First-principles data

At the r2SCAN level, a Zn atom (with a share of the trapped electrons; neighbours O at 1.84, 2.06 and 2.11 Å; nearest metal In at 2.43 Å; 3.86 Å from the defect) at an O vacancy holding one H (charge -1; as H on metal; the missing O was bonded to 3 In and 1 Ga; nearest metals Ga at 1.9 Å, In at 2.6 Å, In at 2.7 Å, In at 3.1 Å and Ga at 3.2 Å) in low-density amorphous InGaZnO<sub>4</sub> (5.53 g/cm³) (remark: not checked against measurements; a learned potential made the glass; metals trap two of the electrons, and in HSE06 such forms are almost never as stable as charge +1; includes a lasting rearrangement of the glass; without the cell's charged background, about 0.2 eV higher per unit of positive charge; with the core hole its sign may differ) shows an initial-state Zn 1s binding-energy shift (relative to its element's mean in the defect-free film) of 0.49 eV and an initial-state Zn 1s binding-energy shift (relative to the same atom without the defect) of 0.09 eV. According to r2SCAN+rVV10 on rev-vdW-DF2 geometries, an ordered monolayer of the silanetriol C18H40O3Si (O-H* + R-Si(OH)3 → O-Si(OH)2R* + H2O, R = octadecyl) on hydroxylated α-Al<sub>2</sub>O<sub>3</sub>(0001) surface with 15.3 bridging OH groups per nm² (remark: not checked against measurements; the silanes aren't cross-linked; a small difference, which magnifies errors) has a reaction energy per added molecule (on going from 3.41 to 5.11 per nm², negative if favourable) of -0.4 eV. According to harmonic transition-state theory on r2SCAN+rVV10//rev-vdW-DF2, the reaction Ti(N(CH3)2)CpN* + H* → TiCpN* + HN(CH3)2* on N/Ti-terminated TiN(100) (remark: the same calculation in rev-vdW-DF2 missed its lab check on barriers; the saddle is only one stage's, and another may be higher; a lower minimum than the products' lies just after the saddle; DFT didn't follow the whole path) has a log10 of the backward rate constant in s⁻¹ (300 °C, per site at unit coverages) of 7.4. According to r2SCAN, the V<sub>O</sub>–N<sub>O</sub> complex in β-Ga<sub>2</sub>O<sub>3</sub> (C2/m, no. 12) (charge -1, at a 4-fold site of O and a 3-fold site of O, C1 symmetry, atom: the defect's N, with 4 Ga as neighbours) has an on-site force constant (stiffest axis, with all other atoms held) of 32.6 eV/Å², an on-site force constant (middle axis, with all other atoms held) of 17.8 eV/Å² and an on-site force constant (softest axis, with all other atoms held) of 16.6 eV/Å². At the RPBE on rescaled r2SCAN geometries level, the point defect H<sub>i</sub> in cubic W (Pm-3n, no. 223) (a further low-energy defect structure, 4 W adjacent to the H atom, which lies 1.75 Å from the closest ideal W site) (remark: not checked against measurements) shows a relative energy (above r2SCAN's most stable site, which has H next to 4 W; without zero-point energy) of 0.08 eV. At the HSE06 level, the O<sub>C</sub>–O<sub>C</sub> complex in 3C-CSi (most stable configuration of each charge state) (remark: the pair may not be bound; not checked against measurements) shows a transition level above the valence band top at a hydrostatic volume change of -1.5% (+4/+2) of 0.714 eV, a transition level above the valence band top at a hydrostatic volume change of +1.5% (+4/+2) of 0.682 eV, a transition level above the valence band top at -2% biaxial strain in the (001) plane in the most favourable orientation (+4/+2) of 0.535 eV, a transition level above the valence band top at +2% biaxial strain in the (001) plane in the most favourable orientation (+4/+2) of 0.489 eV, a transition level above the valence band top at -1% strain under uniaxial stress along [110] in the most favourable orientation (+4/+2) of 0.588 eV and a transition level above the valence band top at +1% strain under uniaxial stress along [110] in the most favourable orientation (+4/+2) of 0.582 eV. According to ωB97M-V/SMD//B3LYP-D4, Si(SiH<sub>3</sub>)<sub>3</sub>-F(aq) (prior to attack on the bond marked by the dash) has a Si-F Wiberg bond order (bond to the leaving group) of 0.59, an intrinsic atomic orbital charge on the central Si of 0.55 e, an intrinsic atomic orbital charge on the leaving F of -0.59 e, a HOMO energy of -9.659 eV and a LUMO energy (may be a diffuse state) of 0.557 eV. At the r2SCAN+rVV10//rev-vdW-DF2 level, hexagonal B<sub>3</sub>Ru<sub>2</sub> (P6<sub>3</sub>/mmc, no. 194) (remark: not checked against measurements) shows a harmonic free energy of formation at 200 °C of -0.364 eV/atom, a harmonic free energy of formation at 300 °C of -0.364 eV/atom and a harmonic free energy of formation at 400 °C of -0.364 eV/atom.